Computed values

DFT-r2SCAN gives Al4 S2 Se1 Te3 (space group P1) an average distance between Te and its 3 nearest neighbours of 2.648 Å.
DFT-r2SCAN predicts that Ag1 Ba1 Na1 S3 Sn1 Te1 (space group P1) has an average distance between Te and its 3 nearest neighbours of 2.877 Å.
DFT-PBEsol gives Ag1 Ge1 In1 S1 Te3 (space group P1) an average distance between Te and its 3 nearest neighbours of 2.717 Å.
r2SCAN+D3(BJ) gives In3TeS2 (space group C2/m) an average distance between Te and its 3 nearest neighbours of 2.823 Å and an average distance between S and its 3 nearest neighbours of 2.536 Å.